Simulation summary

PbCdSn2Te4 (P2/m), neutral Cd-on-Pb antisite, 32-atom cell, from the pure elements by PET-OMAD-S (machine-learned potential) → defect formation energy 0.16 eV
Hg2TeBr3 (P21/c), neutral lithium at an interstitial site (Li_{i}), vs. pure elements, 24 atoms/cell by DFT-LDA (remark: doubtful: it includes the strain energy of another functional's geometry) → defect formation energy -1.59 eV
In3YLa2Te6 (C2/m), neutral tellurium-on-indium antisite (Te_{In}) (site 1 of 2), vs. pure elements, 36 atoms/cell by TM (remark: doubtful: it includes the strain energy of another functional's geometry) → defect formation energy 0.69 eV
WTa2Zr2C5 (C2/m), neutral hydrogen at an interstitial site (H_{i}), vs. pure elements, 30 atoms/cell by DFT (PBEsol) (remark: doubtful: it relaxed to a cell whose proportions differ from the given one's by over 8%) → defect formation energy 1.40 eV
Sr3SSe2 (Immm), neutral selenium-on-sulfur antisite (Se_{S}), vs. pure elements, 30 atoms/cell by PET-OMat-S (machine-learned potential) → defect formation energy 0.17 eV
ordered Ge0.75Si0.25 (C2), neutral germanium vacancy (V_{Ge}) (site 3 of 5), 24-atom cell, Ge-rich growth conditions by DFT (PBEsol) → defect formation energy 2.11 eV
KAgRuF6 (P312), neutral Ag interstitial, 27-atom cell, from the pure elements by MACE-MPA-0+D3(BJ) (machine-learned potential) → defect formation energy 0.96 eV
In2Ag2Au7 (C2/m), neutral gold vacancy (V_{Au}) (11-fold site), vs. pure elements, 33 atoms/cell by HSE06 hybrid DFT (remark: doubtful: it includes the strain energy of another functional's geometry) → defect formation energy 0.58 eV
La4Sb3O4 (C2), neutral lanthanum vacancy (V_{La}) (site 3 of 3), vs. pure elements, 33 atoms/cell by HSE06 hybrid DFT (remark: doubtful: it includes the strain energy of another functional's geometry) → defect formation energy 6.79 eV
ordered In0.25Ga0.625Al0.125P (P3m1), neutral phosphorus vacancy (V_{P}) (site 6 of 8), vs. pure elements, 48 atoms/cell by MACE-MPA-0+D3(BJ) (machine-learned potential) → defect formation energy 2.27 eV
NiPt5Ge4 (Amm2), neutral platinum vacancy (V_{Pt}) (site 1 of 3), vs. pure elements, 30 atoms/cell by PET-MAD-S 1.6 (machine-learned potential) → defect formation energy 0.93 eV
NiCo2TiSi5 (P3m1), neutral silicon vacancy (V_{Si}) (site 5 of 5), vs. pure elements, 36 atoms/cell by r2SCAN meta-GGA → defect formation energy 2.87 eV
Al2ZnPtCa (I4mm), neutral oxygen at an interstitial site (O_{i}), vs. pure elements, 25 atoms/cell by r2SCAN+D3(BJ)-ATM → defect formation energy -3.64 eV
Y9In3O2 (P-3m1), neutral Y vacancy (14-fold site), 28-atom cell, from the pure elements by mBEEF (remark: doubtful: it includes the strain energy of another functional's geometry) → defect formation energy 0.73 eV
Pb3SnSSe3 (Amm2), neutral S-on-Sn antisite, 32-atom cell, from the pure elements by SCAN+rVV10 (remark: doubtful: it includes the strain energy of another functional's geometry) → defect formation energy 1.94 eV
Sr2In (I4/mmm), neutral In-on-Sr antisite, 27-atom cell, In-rich by r2SCAN meta-GGA → defect formation energy -0.08 eV
AuIr2Te4 (Fd-3m), neutral iridium vacancy (V_{Ir}), vs. pure elements, 56 atoms/cell by PET-OMAD-S (machine-learned potential) → defect formation energy 1.51 eV
InPd2Hf (P4/mmm), neutral indium-on-palladium antisite (In_{Pd}), vs. pure elements, 32 atoms/cell by MS-PBEl (remark: doubtful: it includes the strain energy of another functional's geometry) → defect formation energy 1.54 eV
Rb2Ti6O13 (rubidium hexatitanate) (C2/m), neutral oxygen vacancy (V_{O}) (site 6 of 7), vs. pure elements, 42 atoms/cell by DFT-LDA (remark: doubtful: it includes the strain energy of another functional's geometry) → defect formation energy 5.88 eV
Al6Pd4Ca (P-6m2), neutral aluminum vacancy (V_{Al}) (11-fold site), vs. pure elements, 33 atoms/cell by BEEF-vdW (remark: doubtful: it includes the strain energy of another functional's geometry) → defect formation energy 1.61 eV
Ga2InTi5 (I4/mcm), neutral titanium-on-gallium antisite (Ti_{Ga}), vs. pure elements, 32 atoms/cell by HSE06 hybrid DFT (remark: doubtful: it includes the strain energy of another functional's geometry) → defect formation energy 1.18 eV
ordered Hg0.5Zn0.5Se0.5Te0.5 (Pm), neutral tellurium vacancy (V_{Te}) (next to 3 Hg and 1 Zn), vs. pure elements, 24 atoms/cell by DFT (PBEsol) → defect formation energy 1.40 eV
ordered PbS0.5Se0.375Te0.125 (P-1), neutral lead vacancy (V_{Pb}) (site 3 of 4), vs. pure elements, 32 atoms/cell by DFT-LDA (remark: doubtful: it includes the strain energy of another functional's geometry) → defect formation energy 2.65 eV
CrMn2Co (P4/mmm), neutral Cr-on-Co antisite, 32-atom cell, from the pure elements by MACE-MPA-0 (machine-learned potential) → defect formation energy 0.46 eV
Rh4ScMg (F-43m), neutral scandium vacancy (V_{Sc}), vs. pure elements, 24 atoms/cell by r2SCAN meta-GGA (remark: doubtful: it includes the strain energy of another functional's geometry) → defect formation energy 4.56 eV
TaHf4SSe9 (P1), neutral tantalum-on-hafnium antisite (Ta_{Hf}) (site 3 of 4), vs. pure elements, 30 atoms/cell by r2SCAN+D3(BJ) → defect formation energy 1.95 eV
BaHAt (P4/nmm), neutral hydrogen vacancy (V_{H}), vs. pure elements, 24 atoms/cell by r2SCAN meta-GGA → defect formation energy 1.18 eV
Zr3CN (R3m), neutral zirconium vacancy (V_{Zr}) (next to 3 C and 3 N), vs. pure elements, 35 atoms/cell by SevenNet-l3i5 (machine-learned potential) → defect formation energy 4.87 eV
ordered AlP0.6Sb0.4 (Imm2), neutral aluminum-on-phosphorus antisite (Al_{P}) (site 2 of 2), vs. pure elements, 50 atoms/cell by DFT (PBEsol) (remark: doubtful: it relaxed to a cell whose proportions differ from the given one's by over 8%) → defect formation energy 3.60 eV
ordered W0.75Mo0.25Ge0.5Si1.5 (Pm), neutral silicon vacancy (V_{Si}) (next to 2 Ge, 3 Si and 5 W), vs. pure elements, 24 atoms/cell by PET-OMAD-S (machine-learned potential) → defect formation energy 2.15 eV
SnSi3 (P3m1), neutral Si interstitial, 48-atom cell, Si-rich by BEEF-vdW (remark: doubtful: it includes the strain energy of another functional's geometry) → defect formation energy 2.21 eV
In12YCa3 (P4/mmm), neutral interstitial calcium (Ca_{i}), vs. pure elements, 32 atoms/cell by r2SCAN meta-GGA (remark: doubtful) → defect formation energy 1.26 eV